With CCSD(T)//PBE0-D3(BJ), we obtain for the gas-phase reaction [GaBr3]2 → 2 GaBr3 a dissociation enthalpy at 298 K of 85.5 kJ/mol.